Calculated properties

Calculations on CrB-type CaSi [Cmcm] (r2SCAN structure, axes c < a < b) with HSE06 + Boltzmann transport with a constant mean free path (remark: the same calculation in r2SCAN missed its lab check; the mean Hall coefficient's sign depends on the scattering that is assumed; so anisotropic that a polycrystal's value can lie far from the mean) yield an ordinary Hall coefficient R0 at 295 K in a weak field parallel to a (negative for electron-like carriers) of -14.6 ×10⁻¹⁰ m³/C, an ordinary RH at 295 K (H ∥ b, low-field limit, negative if electron-like) of 7.53 ×10⁻¹⁰ m³/C, a 295 K low-field ordinary Hall coefficient (B along c, electrons negative, holes positive) of -0.785 ×10⁻¹⁰ m³/C and an orientationally averaged weak-field ordinary Hall coefficient at 295 K of -2.63 ×10⁻¹⁰ m³/C.
Calculations on an unsupported 8-cation-layer (101) slab cleaved from ferroelectric o-ZrO2 (Pca21) (polar axis c, with 1 × (O²⁻ added on the positive face and O²⁻ taken off on the negative face) per 37 Å² cell) with r²SCAN+rVV10 (remark: not checked against measurements) yield a mean bond distance from O to its 2 nearest-neighbor cations at the surface the polarization points away from of 2.06 angstrom, an average net Bader charge of O with 2 cation neighbors at the P− surface of -1.32 e, a mean bond distance from O to its 3 nearest-neighbor cations at the surface the polarization points away from of 2.12 angstrom and an average net Bader charge of O with 3 cation neighbors at the P− surface of -1.32 e.
With ωB97X-D3(BJ) (ωB97X-V for some structures), we obtain for the gas-phase ligand exchange WF6 + Al(CH3)2Cl → WClF5 + Al(CH3)2F a S(TS) − ΣS(isolated starting reactants) at 298 K and 1 bar for step 2 of 2 on the singlet path of -160.9 J/(mol K) and a ΔE_ZPE (separated reactants → transition state of singlet step 2 of 2) of 3.2 kJ/mol.
Calculations on the reaction [C2H3O2]* + TiCl4 → Cl* + [C2H3O2]TiCl3* at a full inhibitor layer of acetic acid (bound by AcOH → C2H3O2* + ½ H2; 7.6 per nm²) on bare Ru(0001) slab (supercell area of 1.57 nm²) with optB88-vdW//r²SCAN+rVV10 (remark: not checked against measurements; the adsorbed precursor is ionized, so this holds only at about one per cell) yield a reaction barrier from the adsorbed state of 2.00 eV.
With DFT-PBEsol, we obtain for W_Al–V_Al defect complex in Al5W intermetallic [P6322, hexagonal] (remark: the same calculation in r2SCAN missed its lab check on diffusion in compounds) an E_f,eff (300 °C, stoichiometric composition) of 2.73 eV.
Calculations on the dissociation of adsorbed MoOI into adsorbed MoI and O on Mo(110) with RPBE//rev-vdW-DF2 yield an activation barrier relative to the adsorbed reactant of 0.35 eV.
With rev-vdW-DF2, we obtain for GaEt3 adsorbed on bare C54-TiSi2(001) (coverage 0.64 per nm², intact) (remark: the thin slab distorts; the surface is metastable, as it has a lower form; at best metastable, as a reacted form is lower in r2SCAN+rVV10) a min. d(Ga–Ti), adsorbate Ga to surface Ti of 2.93 angstrom.
Calculations on wurtzite AlN with Ca on 8.33% of the cation sites and Sn on 8.33% of the cation sites (stress-free, one quasi-random Al40Ca4Sn4N48 cell) with hybrid DFT (HSE06) yield a longitudinal wave velocity along the c axis at constant electric displacement of 9.60 km s⁻¹.
With PW6B95-D3(BJ)//ωB97X-D3(BJ), we obtain for the gas-phase silylation Pt(MeCp)(CH3)3 + SiH4 → Pt(MeCp)(SiH3)(CH3)2 + CH4 (remark: not checked against measurements) a ΔH_rxn at 298 K of -126.2 kJ/mol.
With RPBE//rev-vdW-DF2, we obtain for the elementary step SiH4* + Cl* → SiH3* + HCl* on hexagonal MoSi2(10-11) with Si termination an activation barrier with respect to the separately adsorbed reactants of 1.70 eV.
With r²SCAN+rVV10, we obtain for Si-doped tetragonal ZrO2 (P42/nmc) with 6.25% of the cation sites substituted (coherent with the (001) plane of the polar phase at -1% biaxial strain, in its own most stable orientation, one SQS supercell (Zr30Si2O64)) (remark: this method missed its lab check; the tetragonal cell is distorted, and is tetragonal only on average) a mean static dielectric constant at fixed strain of 34.2, a static ε^S33 in the film frame, with the fourfold axis in the film plane of 39.7, a smallest principal static relative permittivity, strain-clamped of 18.9, an intermediate principal static dielectric constant (strain-clamped) of 38.5 and an ε_max^S (static, largest principal value) of 45.3.
With r²SCAN+rVV10, we obtain for CH2F2(ads) on Si0.5Ge0.5(100)-(2×1)-H, with two H per dimer, one on each atom (adsorbed as the whole molecule, 0.82 per square nanometre) (remark: one random arrangement of the alloy) a minimum non-bonding separation of adsorbate F from surface Ge of 3.26 angstrom, a largest C-F bond length change upon adsorption of 0.007 angstrom and a largest C-H bond length change upon adsorption of 0.000 angstrom.
Calculations on the reaction [C2H2N3]* + MoCl5 → Cl* + [C2H2N3]MoCl4 at a full inhibitor layer of 1,2,4-triazole (bound by triazole + OH* → C2H2N3* + H2O; 3.4 per nm²) on OH-terminated amorphous SiO2 (4.1 OH nm⁻²) (supercell area of 1.45 nm²) with rev-vdW-DF2//r²SCAN+rVV10 (remark: not checked against measurements; one patch of a glass that a learned potential made; the slab has a lower form) yield an ETS − E(separated reactants) of -0.12 eV, a reaction barrier from the adsorbed state of 1.22 eV, a ΔE, separated reactants → adsorbed products of -0.45 eV and a reaction energy from the separated reactants to the separated products of 0.26 eV.
Calculations on an In atom (bonded to 7 O; 2.68 Å from the defect) at interstitial H (charge -1; as a hydroxyl; nearest metals In at 2.4 Å, In at 2.6 Å, In at 2.7 Å, In at 2.8 Å and Ga at 3.1 Å) in amorphous In-Ga-O with In:Ga = 2:1 with LAK on r²SCAN geometries (remark: such values missed their lab check, which had only other elements; a learned potential made the glass; metals trap two of the electrons, and in HSE06 such forms are almost never as stable as charge +1; the sign means little, as η is near 1) yield a ¹¹⁵In C_Q of -286 MHz.
With rev-vdW-DF2//r²SCAN+rVV10, we obtain for the reaction O-H* + WF6 → O-WF5* + HF (first ligand exchange) on hydroxylated monoclinic HfO2(001), with 7.6 bridging OH per nm² (simulation cell of area 1.06 nm²) (remark: not checked against measurements; includes a rearrangement after desorption; other bonds change too) a ΔE for desorption of the volatile product of -0.95 eV.
Calculations on an O atom (bonded to 2 Ga and 1 Zn; 1.90 Å from the defect) at interstitial H (charge -1; as a hydroxyl; nearest metals Ga at 2.3 Å, Ga at 2.4 Å, Ga at 2.7 Å, Zn at 2.7 Å and Zn at 2.7 Å) in InGaZnO4 with an amorphous structure with HSE06 on r²SCAN geometries (remark: such values missed their lab check; a learned potential made the glass; the structure isn't a minimum in HSE06; it may ionize in a larger cell; metals trap two of the electrons, and in HSE06 such forms are almost never as stable as charge +1; includes a lasting rearrangement of the glass; the sign means little, as η is near 1) yield a ¹⁷O C_Q of 5.12 MHz.
Calculations on the zirconium self-interstitial in zirconium disilicide [Cmcm, orthorhombic] with DFT (r2SCAN) (remark: not checked against measurements; a lower path may exist) yield an activation volume for migration along the a axis of -0.7 Å^3, an effective attempt frequency ν* from the Vineyard formula, a direction of 18 THz and an imaginary mode frequency at the transition state (absolute value), hop along a of 2.0 THz.
With DFT (LDA), we obtain for wurtzite Al0.83Sc0.17N with charge-compensating vacancies on 4.17% of cation sites and 4.17% of N sites (zero pressure, single Al38Sc8N46 SQS realization, lowest switching path found with all atoms free to move independently, 48 f.u.) (remark: not checked against measurements) a barrier height for polarization switching of 50.6 meV per formula unit.
Calculations on atomic helium (one atom) on free-standing pristine ML 1H-WS2 (translocation transition state) with r²SCAN+rVV10 yield a largest harmonic wavenumber from the guest-only partial Hessian (sheet frozen) of 938 cm^-1, a 2nd highest harmonic vibrational frequency of the guest (sheet fixed) of 895 cm^-1 and a real wavenumber along the path with the sheet held still of 164 cm-1.
Calculations on a sulfur substitutional on tellurium in alpha-antimony telluride (6c Wyckoff site, 3 Sb neighbors, mean distance 3.00 Å) with r²SCAN+rVV10 yield a Bader charge of the S atom in charge state 0 of -0.80 e.
Calculations on the perovskite phase of CaHfO3 ((001) epitaxial film at a biaxial misfit strain of -3%, P21/m phase, pseudocubic axes chosen so that a ≤ b) with PBEsol on r²SCAN+rVV10 geometries (remark: this method missed its lab check) yield a clamped-ion permittivity ε∞,a of 4.48, a b-axis optical permittivity of 4.38 and an ε∞ (E ∥ c) of 4.52.
With LDA on r²SCAN geometries, we obtain for the (110) antiphase boundary in IrAl intermetallic [Pm-3m, cubic] (fault vector 1/2[1-11], after lateral relaxation from the ideal structure, 3% tensile strain normal to the plane, including work against the constant stress) (remark: the same calculation in r2SCAN missed its lab check) a fault energy per unit area of 295 mJ/m².
Calculations on the acid-hydrolytic rupture of the Si–N linkage of SiF3-N(SiH3)2 (a molecular model of silicon nitride) by H3O⁺ in aqueous media (3 additional explicit water molecules, 1 M etchant, associative mechanism) with LC-ωPBE-D3(BJ)/SMD//B3LYP-D4 (remark: this method missed its lab check; ωB97M-V's Si-N barriers are far below those from measured etch rates) yield a Gibbs free energy barrier at 25 °C (largest rise from the reactants or any preceding minimum) of 65.4 kJ/mol and a log10(k_Eyring/s⁻¹) per bond at 25 °C with 1 mol/L etchant of 1.3.
Calculations on the band of the Ge-H stretch of GeH bonded to Ge and two Si (one mode per cell) at the reacting site after the step H2O(g) → OH* + H* (at the two atoms of one dimer (bare Ge and bare Ge)) on otherwise H-covered Si(001)-2×1 (2.4 nm² cell) with DFT-PBEsol (remark: the product may have lower forms) yield a mean bond length ⟨r⟩ of the stretching bonds of 1.546 angstrom.